PBEsol gives a Si dopant on a Sn site (site 1 of 2) in Ni₆AuIn₃Sn₂ in Pmm2, #25 (1 in 4) a density of electronic states g(E) within roughly 0.4 eV on either side of the Fermi level of 0.621 states/eV per atom.
PBEsol gives TiNi₃Zn₂ in P3̄m1, #164 a density of electronic states g(E) within roughly 0.4 eV on either side of the Fermi level of 0.689 states/eV per atom.
PBEsol gives the (100) facet of ordered Sr₀.₅Ca₀.₅Te₂ in P4/nbm, #125 (6.8 Å film) a γ_surf of 0.44 J/m2.
PET-OMat-S (machine-learned potential) predicts that YCuP in P6̄m2, #187 has a lowest zone-centre optic mode frequency (negative when imaginary) of 103.3 1/cm.
r2SCAN gives MnMoP₂ in P6₃/mmc, #194 (remark: doubtful; without LO-TO splitting) a top zone-centre optical mode of 382 1/cm.
optB86b-vdW gives the (101̄0) facet of Sc₃RhAl₃Sn₂ in P6̄2m, #189 (6.0 Å film) a work function of 3.99 eV.
HSE06 predicts that the (101) facet of Rh₂Pt₃ in I4/mmm, #139 (8.1 Å film) has a density of electronic states g(E) within roughly 0.2 eV on either side of the Fermi level of 1.061 states/eV per atom.
BEEF-vdW gives the (112̄0) facet of Ba₆Sr₈Ni in R3̄, #148 (11.3 Å film) a density of electronic states g(E) within roughly 0.2 eV on either side of the Fermi level of 1.377 states/eV per atom.
r2SCAN predicts that the (10-10) surface of HfTiN2 in P-3m1 (3.6 Å film) has a work function of 3.45 eV.
GAM gives a neutral Cd vacancy (site 1 of 4) in Cd₇S₅Se₂ in I4̄m2, #119 (28-atom cell, from the pure elements) (remark: doubtful: it includes the strain energy of another functional's geometry) a defect formation energy of 3.40 eV.
B3LYP predicts that ScAlTaNbO₈ in Cm, #8 has a computed band gap of 5.18 eV.
r2SCAN+D3(BJ) gives a Sn dopant on a Sb site (3-fold site) in YSb₄Te₇ in P3̄m1, #164 (1 in 12) a density of electronic states g(E) within roughly 0.4 eV on either side of the Fermi level of 0.346 states/eV per atom.
PBEsol+DMFT gives a Li dopant on a Cu site (4-fold site) in paramelaconite (Cu₄O₃) (1 in 16) a largest long-lived d-shell local moment in the paramagnetic state of 0.811 μB and a largest instantaneous d-shell magnetic moment of 0.941 μB.
LDA predicts that the neutral Ar interstitial in Rb₂TeO₄ in I4/mmm, #139 (35-atom cell, from the pure elements) (remark: doubtful: it includes the strain energy of another functional's geometry) has a defect formation energy of 2.40 eV.
HISS gives the (112̄0) facet of Ag₆Cu in R3̄m, #166 (7.1 Å film) a density of electronic states g(E) within roughly 0.2 eV on either side of the Fermi level of 0.236 states/eV per atom.
rigid-ion Morse (force field) predicts that BaSrTi₂O₆ in Fm3̄m, #225 has a volume of 12.5 Å3/atom.
PET-OMat-S (machine-learned potential) gives a neutral Ta vacancy in TaV₂Fe₃ in P4/mmm, #123 (24-atom cell, from the pure elements) a defect formation energy of 2.92 eV.
HSE06 predicts that the (001) surface of Hf2Pt3 in I4/mmm (7.3 Å film) (remark: doubtful: it includes the strain energy of another functional's geometry) has a γ_surf of 2.20 J/m2.
r2SCAN gives the (100) facet of Mn₂CrCGe in I4/mcm, #140 (10.4 Å film) (remark: doubtful) a work function of 3.83 eV.
PBEsol predicts that beta-MoB₂ has a density of electronic states g(E) within roughly 0.4 eV on either side of the Fermi level of 0.291 states/eV per atom.
HSE06 predicts that the (11-20) surface of BaOsF6 in R-3 (3.7 Å film) has a computed band gap of 2.37 eV.
r2SCAN gives MnPd₆Sb in P4/mmm, #123 a net spin moment of 0.61 μB/atom.
rVV10 gives a Pt dopant on a Ta site (site 1 of 2) in 4Hb-TaS₂ (1 in 12) a density of electronic states g(E) within roughly 0.4 eV on either side of the Fermi level of 0.522 states/eV per atom.
r2SCAN+D3(BJ)-ATM predicts that an Au dopant on a Sn site in Ruddlesden-Popper Ba₂SnO₄ (1 in 5) has a total spin magnetic moment of the cell of 1 μB and a maximum local spin moment of 0.404 μB.